Computed values

Q: What does WC give for a B20 PtAl(001) slab [#198] (t_film = 12.2 Å) (remark: doubtful: it includes the strain energy of another functional's geometry)?
A: The surface energy per unit area is 1.6 J m⁻².